DFT results

Ba<sub>2</sub>OTe(001) (space group P4/nmm), terminated by Ba over Te by r²SCAN+rVV10 -> tensile surface stress τ averaged over in-plane directions 0.3 N/m
Ba<sub>2</sub>GaGeN(001) (space group P2<sub>1</sub>/m), terminated by Ba over Ge by r²SCAN+rVV10 -> tensile surface stress τ averaged over in-plane directions 0.6 N/m
MgIn<sub>2</sub>SnAs<sub>4</sub> (space group I-42m), Zr at the In position (Zr<sub>In</sub>), in the growth that favours it most by r²SCAN+rVV10 with HSE06 band edges -> defect formation energy ΔH<sub>D</sub>,q (q = +1, E<sub>F</sub> = E<sub>V</sub>) 1.01 eV, defect formation energy ΔH<sub>D</sub>,q (q = 0, E<sub>F</sub> = E<sub>V</sub>) 1.92 eV
Mg<sub>3</sub>PtO<sub>2</sub>(BO<sub>3</sub>)<sub>2</sub>(100) (space group C2/m), terminated by O over Mg, O and B by r2SCAN -> surface energy σ 0.67 J m⁻²
YP<sub>5</sub> (yttrium pentaphosphide) (space group P2<sub>1</sub>/m), (100)-oriented surface, terminated by a half-occupied layer of Y over 3 P by r2SCAN -> Δz of surface Y (positive away from the slab center) -1.48 angstrom
ScIrGe(001) (space group Pnma), terminated by Sc over Ge by r2SCAN -> tensile surface stress τ averaged over in-plane directions 1.4 N/m
C<sub>12</sub>H<sub>12</sub>Br<sub>3</sub>N<sub>2</sub>Sb(-111) (space group P-1), terminated by H (out of CH<sub>2</sub>) over H, a half-occupied layer of H, a half-occupied layer of H, CH (out of CH<sub>2</sub>) and C by r²SCAN+rVV10 -> Δz of surface H (positive away from the slab center) 0.12 angstrom
Cd<sub>3</sub>SiO<sub>5</sub> (cadmium oxyorthosilicate) (space group P4/nmm), P at the Si position (P<sub>Si</sub>) by r²SCAN with HSE06 band edges (remark: Its formation energy is below zero at every Fermi level, so either the crystal takes up this defect in bulk, or a competing phase that would limit it isn't listed) -> charge-state transition level (0/+1) referenced to the VBM 2.50 eV, charge-state transition level (0/+1) under the CBM 0.02 eV
SbO(AsO<sub>4</sub>) (space group P2<sub>1</sub>2<sub>1</sub>2<sub>1</sub>), (011)-oriented surface, terminated by O over O, As and O by r2SCAN -> tensile surface stress τ averaged over in-plane directions -0.4 N/m
GaCrTaO6 (space group P42nm), (100) surface, ending in 3 O over GaCrTa by r2SCAN -> on-site magnetic moment μ of the outermost Cr atoms 0.82 μ_B
Ca4BiAsO (space group I4/mmm), random alloy by HSE06 -> calculated E<sub>g</sub>^SOC 1.27 eV, calculated direct band gap 1.90 eV, calculated band-gap bowing 0.14 eV, bowing parameter with spin-orbit coupling 0.43 eV
Ba3ZrSn2O9 (space group P-3m1), (10-10) surface, ending in half a plane of O over BaSnO, 2 O and BaZrO by r2SCAN -> surface energy σ 1.37 J m⁻²